DFT results

DFT-r2SCAN run on tetragonal Mo2FeGaN (#123) finished: net spin moment = 0.30 μ_B/atom
DFT-r2SCAN run on MgLaNO (Pca21) finished: volume per atom = 15.7 Å³/atom
DFT-r2SCAN run on orthorhombic TiTaRe3 (#42), under biaxial strain of -3.6% in the (001) plane, other dimensions fixed finished: calculated energy band gap = 0.00 eV
DFT-PBEsol run on hexagonal UAuGa (#194) finished: volumetric mass density = 14.98 g cm⁻³, average nearest-neighbor distance = 2.783 angstrom, unit-cell parameter a = 4.786 angstrom, c-axis length = 5.643 angstrom, average of the 11 shortest interatomic distances from the Au site = 2.959 angstrom